DFT results

* NaNbS2 (P-6m2, no. 187): RPA@r2SCAN formation energy per atom -1.47 eV per atom
* Co5CuGa4 (P4/mmm, no. 123): PET-OMat-S (machine-learned potential) Voigt–Reuss–Hill shear modulus 70.51 GPa, isotropic Young's modulus in the Voigt–Reuss–Hill (VRH) scheme 186.1 GPa, second-order elastic constant C11 215.4 GPa, second-order elastic constant C12 155.7 GPa, second-order elastic constant C13 142.9 GPa, second-order elastic constant C33 234.3 GPa
* Ag5GaAs (P4/mmm, no. 123): DFT-LDA reflectance R at λ = 589 nm 58.79 %, index of refraction at 589 nm 2.022, k at 589 nm 3.239, index of refraction at 193 nm 1.071, k at 193 nm 1.556
* LaTa2Fe3 (P4/mmm, no. 123), collinear AFM, moments changing sign from one (100) plane to the next: DFT (PBEsol) magnetic moment 0.00 μ_B/atom
* RuCo3Pt2Ni2 (P-4m2, no. 115), at a pressure of 4 GPa: DFT (PBEsol) atomic volume 11.8 Å3/atom
* W5Ta (P4/mmm, no. 123), +1% equibiaxial strain in (001): r2SCAN meta-GGA lattice strain Δd/d0 of the (001) planes -0.844 %
* Ge6SSeTe4 (P-3m1, no. 164): MACE-MPA-0 (machine-learned potential) formation energy per atom -0.12 eV per atom
* PtNiSi2 (Pm), +0.8% biaxial strain in the (001) plane: LAK near-Fermi-level density of states (DOS, window half-width ≈ 0.4 eV) 0.265 states/eV per atom
* HP2-silicon disulfide: GW (G₀W₀@r2SCAN) computed direct band gap 4.325 eV
* Ti3Pt2Ni (P2_1/m, no. 11): HSE06 hybrid DFT (remark: doubtful: it relaxed to a cell whose proportions differ from the given one's by over 8%) near-Fermi-level density of states (DOS, window half-width ≈ 0.4 eV) 0.420 states/eV per atom
* PbCd2ZnSe4 (P1): DFT (PBEsol) hole conductivity effective mass (directional harmonic mean) 0.534 m_e, E − E(Pm order, 62% unlike pairs) -14.04 meV atom⁻¹
* BeHg4S5 (R3m, no. 160): r2SCAN meta-GGA computed bandgap energy 0.23 eV
* BaP3 (P2_1/c, no. 14): DFT-LDA me* 0.65 m_e
* Ca4Se3 (R-3m), +1.5% biaxial strain in the (11-20) plane: DFT (PBEsol) atomic volume 28.6 Å3/atom
* manganese aluminum (Pm-3m, no. 221), tetrahedral magnetic structure: DFT (PBEsol) near-Fermi-level density of states (DOS, window half-width ≈ 0.4 eV) 0.911 states/eV per atom, maximum spin magnetic moment on a single atom 2.013 μB, ΔE vs. the calculation with initially parallel spins 79.21 meV per Mn atom [experiment: MnAl (τ, P4/mmm): ordered moment 1.94 μB (for Mn)]
* RbMgCrCl6 (P312, no. 149), collinear AFM, moments changing sign from one (0001) plane to the next: DFT (PBEsol) atomic volume 27.5 Å3/atom